Simulation summary

| Crystal | Case | Functional | Remark | Vertical charge transition level (charge +1 to 0) above the valence-band maximum of 4H-SiC [eV] | E_rel (q: +1 → 0, after the vertical transition) [eV] | Vertical charge transition level (charge 0 to +1) above the valence-band maximum of 4H-SiC [eV] | E_rel (q: 0 → +1, after the vertical transition) [eV] | Mass-weighted displacement ΔQ between charge states +1 and 0 [amu^½ Å] |
|---|---|---|---|---|---|---|---|---|
| near-interface V_O at the 4H-SiC(11-20)/SiO2 interface | 0.6 Å into the amorphous SiO2 from interface 1, at a site bonded to 2 Si | HSE | one site in one model; this method missed its lab check | 0.99 | 0.86 | -0.14 | 0.27 | 1.6 |